Crystal & Symmetry & Theory & C11 [GPa] & C12 [GPa] & C13 [GPa] & C33 [GPa] & C44 [GPa] & C14 [GPa] \\
\hline
Y8As3PSe3 & R-3m & r2SCAN+rVV10 & 137 & 39.3 & 53.5 & 128 & 63.4 & -19.1 \\